Calculations on RhCoAl2 (space group Fm-3m) with DFT-r2SCAN yield a theoretical bandgap energy of 0.00 eV.
Calculations on Al2GaPAs2 (space group Immm, orthorhombic) with DFT-PBEsol yield a minimum optical phonon frequency ω_min at the Γ point (imaginary modes negative) of 79.32 cm⁻¹.
Calculations on purple gold (AuAl2) with TM yield a N(E) within ~0.4 eV of E_F of 0.300 states/eV per atom.
Calculations on the (001) face of Ta2Hf2C3 (space group C2/m, monoclinic) (5.3 Å thick layer) with r2SCAN+SOC yield a WF of 3.89 eV.
Calculations on the (100) face of ZnRh2Y2 (space group C2/c, monoclinic) (9.5 Å thick layer) with PET-OMat-S (machine-learned potential) yield an E_surf of 1.18 J/m2.
Calculations on Sn3Pd3Mg2 (space group P63/mcm, hexagonal) with rMS-RPBEl yield a N(E) within ~0.4 eV of E_F of 0.332 states/eV per atom.
Calculations on SnSiO4 (space group Pmmm) with PBE0 yield a theoretical bandgap energy of 4.42 eV.
Calculations on barium nickelate (BaNiO3) (space group P63mc, hexagonal) with DFT-HSE06 yield a theoretical largest energy gap near the Fermi level of 3.132 eV and a theoretical electronic gap between occupied and empty levels of 3.132 eV.
Calculations on the (001) face of AuPdBa4 (space group C2/c, monoclinic) (12.7 Å thick layer) with HISS yield a WF of 2.35 eV.
Calculations on the (110) face of β-lead dioxide (space group P42/mnm, tetragonal) (7.1 Å thick layer) with optB86b-vdW yield an ionisation energy of 7.76 eV.
Calculations on a (100) film of Y2Ge3N4O3 (around 8 Å in thickness, indices relative to the ordered structure's axes, outermost N exchanged for P) with MS-B86bl yield an ionisation energy of 5.35 eV.
With DFT-PBEsol, we obtain for CoAsO4 (space group Imma, orthorhombic) a θ_D^el of 606.8 K.
With HSE12, we obtain for the (110) surface of CdSnO2 (space group P21/m) (8.3 Å film) an ionisation energy of 5.30 eV.
With PET-OMat-S (machine-learned potential), we obtain for the (110) face of Al4GaPt (space group I41/amd, tetragonal) (6.3 Å thick layer) an E_surf of 1.10 J/m2.
Calculations on a (0001) film of Ru2Mo (≈13 Å thick, Ru → Ni substitution at the outermost Ru sites) with DFT-r2SCAN yield a N(E) within ~0.2 eV of E_F of 0.873 states/eV per atom.
With MS1, we obtain for a (11-20) film of Ti2InN (about 9 Å thick (on the ordered crystal's own axes), with Tl for the outermost In) a N(E) within ~0.2 eV of E_F of 0.506 states/eV per atom.
With vdW-DF-cx, we obtain for L1₂-ordered AgPd3 (remark: doubtful) an average band velocity magnitude at E_F of 2.967 10⁵ m/s.
Calculations on Ga2AlIn2Sc2N7 (space group Cm, monoclinic) with HSE12s yield a theoretical bandgap energy of 3.16 eV.
Calculations on the Hg_S^{0} defect in defect chalcopyrite Al2HgS4 (35-atom cell, chemical potentials of the pure elements) with GAM (remark: doubtful: it includes the strain energy of another functional's geometry) yield an E_form of 4.06 eV.
With DFT-PBEsol, we obtain for the Zr_Ta defect in Al2Ta (space group Pnma, orthorhombic) (site fraction 1/8) a N(E) within ~0.4 eV of E_F of 0.391 states/eV per atom.
Calculations on the Ag_In^{0} defect in In2AgMg9 (space group P4/mmm, tetragonal) (48-atom supercell) with r2SCAN+rVV10 yield a N(E) within ~0.4 eV of E_F of 0.383 states/eV per atom.
With DFT-PBEsol, we obtain for Al3CuY3Ge2 (space group P-62m, hexagonal) a minimum optical phonon frequency ω_min at the Γ point (imaginary modes negative) of 110.7 cm⁻¹.
With HSEsol, we obtain for the (101) face of WV8 (space group I4/mmm, tetragonal) (11.3 Å thick layer) a theoretical bandgap energy of 0.00 eV.
With DFT-HSE06, we obtain for Sc2SbS (space group Pmmn, orthorhombic) a mean atomic volume of 21.7 Å³ per atom.